Calculated properties

When B2 CoAl (Pm-3m) is calculated with LDA (VWN), the density of states within about 0.4 eV of the Fermi level is 0.502 states/eV per atom. We ran HSE06 on a Nb-on-W substitution in TiV4W (No. 216) (1 in 4) and found that its density of states within about 0.4 eV of the Fermi level is 1.156 states/eV per atom.